DFT results

[r2SCAN meta-GGA] NaPaTiO5 [C2/c]: enthalpy of formation = -3.3 eV per atom
[r2SCAN meta-GGA] ScTi2InC [P4/mmm]: net magnetic moment μ = 0.0 μB per atom
[r2SCAN meta-GGA] Sc8Ru2Pd [Imm2]: unscreened Drude plasma energy = 1.87 eV, minimum Drude plasma frequency over polarization directions = 1.29 eV, lowest plasmon energy ħω_pl = 12.26 eV, total solar absorptance of an opaque surface = 48 %, visible light transmittance of a 10 nm film = 24 %, spectral extent of optical hyperbolicity = 0.00 eV
[r2SCAN meta-GGA] YbCu2 [Imma]: average volume of ytterbium atoms by Bader partitioning = 16.2 Å³, average volume of copper atoms by Bader partitioning = 17.9 Å³
[r²SCAN+U] Cu2MnZr8(PO4)12 [P-1]: conduction-band effective mass at 16° to the b direction = 6.3 m₀, electron mass 14° off the a-axis = 18 m₀
[r²SCAN+rVV10] C9H7BN10 [P-1]: CBM effective mass = 11.00 m₀
[r2SCAN meta-GGA] Nb9Te8 [P1]: (ρλ)_max (worst transport axis) = 174 ×10⁻¹⁶ Ω m²
[r2SCAN meta-GGA] Y5Co2 [C2/c]: Co-site Vzz = 4.16 ×10²¹ V/m², electric field gradient asymmetry η at the cobalt nucleus = 0.99, magnitude of CQ(Co) = 42.3 MHz, highest zero-field quadrupole resonance frequency of the Co nuclei = 8.09 MHz
[r2SCAN meta-GGA] LaY2Ru2 [P4/mbm]: La 5d electron count per atom (filled states) = 2.3, DOS-weighted average of E − EF over occupied La 5d states = -2.00 eV, La 4f electron count per atom (filled states) = 0.2, DOS-weighted average of E − EF over occupied La 4f states = -1.35 eV, Y 4d electron count per atom (filled states) = 1.9, DOS-weighted average of E − EF over occupied Y 4d states = -2.06 eV
[r2SCAN meta-GGA] CoSb2 [Pnnm]: Co 3d electron count per atom (filled states) = 8.1, DOS-weighted average of E − EF over occupied Co 3d states = -1.63 eV, Sb 5s electron count per atom (filled states) = 1.7, DOS-weighted average of E − EF over occupied Sb 5s states = -9.35 eV, Sb 5p electron count per atom (filled states) = 3.3, DOS-weighted average of E − EF over occupied Sb 5p states = -3.24 eV
[r2SCAN meta-GGA] TiFeCoNi [Pmmm]: Co-site Vzz = 2.09 ×10²¹ V/m², electric field gradient asymmetry η at the cobalt nucleus = 0.62, magnitude of CQ(Co) = 21.2 MHz, highest zero-field quadrupole resonance frequency of the Co nuclei = 4.36 MHz, Ni-site Vzz = -2.27 ×10²¹ V/m², electric field gradient asymmetry η at the nickel nucleus = 0.04
[r2SCAN meta-GGA] SrPt5Ge3 [Cmcm]: spectral extent of optical hyperbolicity = 0.00 eV, mean ε2 over 800–2500 nm (interband only, no Drude term) = 31